Computed values

rhombohedral Co-Ag-Bi compound CoAgBi6 (R-3, no. 148) by HSE → formation energy 0.23 eV per atom
monoclinic strontium calcium platinum oxide SrCaPt2O6 (C2/m, no. 12) by HSE → formation energy -1.58 eV per atom